When the (11$\bar{2}$0) surface plane of BiLiO$_{3}$ (R$\bar{3}$c, rhombohedral) (film thickness 10.8 Å) is calculated with PBE0@PBE, the electron affinity is 7.15 eV.
We ran HSE06@PBE on the (11$\bar{2}$0) surface plane of ordered In$_{0.5}$Ga$_{0.5}$N (R3m, rhombohedral) (film thickness 10.2 Å) and found that its electron affinity is 4.65 eV.
We ran HSE06 on a two-dimensional structure of SeTeW and found that its electron affinity is 3.43 eV.
We ran PBEsol on the (100) surface plane of MgNb$_{2}$O$_{6}$ (P$\bar{4}$2$_{1}$m, tetragonal) (film thickness 4.8 Å) and found that its electron affinity is 4.11 eV.